At the r2SCAN+U+rVV10 level, Ni3(PO4)2·8H2O [C2/m] shows an energy of exfoliation of 54.5 meV Å⁻².
According to r2SCANh, Zn8Si8BiSb3As12 [C2] has a formation energy per atom of -0.20 eV per atom.